Computed values

HSE06 + one-dimensional multiphonon theory gives a C-for-O substitution (CO) in ferroelectric orthorhombic HfO2 (on O bonded to 3 Hf at 2.10 Å on average, magnetization 1 μB per cell at charge +1 and 0 μB per cell at charge 0, not the lowest-energy form at charge +1) (remark: from an extrapolated curve; depends on where the coupling is taken; such values missed their lab check badly, and real capture can be far faster) a direct multiphonon capture cross-section at 300 K (hole capture at charge 0) of 5.5e-23 cm², a direct multiphonon capture cross-section at 150 K (hole capture at charge 0) of 2.1e-24 cm², a direct multiphonon capture cross-section at 450 K (hole capture at charge 0) of 1.2e-21 cm², a direct multiphonon capture coefficient at 300 K (hole capture at charge 0) of 3.4e-16 cm³/s and an activation energy of the capture cross-section near 300 K (hole capture at charge 0) of 0.17 eV.

HSE06 + one-dimensional multiphonon theory gives Pb on Ga's site in beta-Ga2O3 (space group C2/m) (on the Ga site with 6 O neighbours at a mean 2.00 Å, net spin 1 μB at charge 0 and 0 μB at charge -1) (remark: one charge is never the lowest (negative U); such values missed their lab check badly, and real capture can be far faster) a direct multiphonon capture cross-section at 300 K (electron capture at charge 0) of 1.5e-13 cm², a direct multiphonon capture cross-section at 150 K (electron capture at charge 0) of 2.4e-13 cm², a direct multiphonon capture cross-section at 450 K (electron capture at charge 0) of 1.1e-13 cm², a direct multiphonon capture coefficient at 300 K (electron capture at charge 0) of 3.4e-06 cm³/s and an activation energy of the capture cross-section near 300 K (electron capture at charge 0) of -0.02 eV.

r2SCAN + one-dimensional multiphonon theory with HSE06 coupling gives In at a substitutional site adjacent to Ga at a substitutional site (InSi–GaSi) in Si (total magnetic moment 0 μB for q = 0 and 1 μB for q = -1) (remark: from an extrapolated curve; such values missed their lab check badly, and real capture can be far faster) a direct multiphonon capture cross-section at 300 K (electron capture at charge 0) of 1.3e-16 cm².

HISS + one-dimensional multiphonon theory with HSE06 coupling gives a N-for-O substitution (NO) in θ-Al2O3 (on O bonded to 3 Al at 1.83 Å on average, magnetization 1 μB per cell at charge +2 and 0 μB per cell at charge +1, not the lowest-energy form at charge +1) (remark: the repulsion is overstated; such values missed their lab check badly, and real capture can be far faster) a direct multiphonon capture cross-section at 300 K (hole capture at charge +1) of 1.2e-22 cm².